Computed values

Compound; System; Functional; Electron work function [eV]
rock salt aluminum arsenide(110) slab; 13.0-Å-thick slab; SCAN; 4.8